{"compound": "an O vacancy near the interface of SiO2 on the polar faces of 4H-SiC (model 3)", "system": "5.3 Å into the amorphous SiO2 from interface 1, the Si face, (0001), of 4H-SiC against SiO2, at a site bonded to 2 Si", "method": "r²SCAN", "remark": "one site in one model; not converged with the cell's size; the same calculation in HSE06 missed its lab check", "thermodynamic transition level ε(+2/0) relative to the 4H-SiC valence band maximum [eV]": 0.58}